GGA-PBEsol gives a freestanding sheet of B₂NP an electron affinity χ of 3.82 eV.

r²SCAN gives a freestanding sheet of zirconium nitride iodide (ZrNI) an electron affinity χ of 3.95 eV.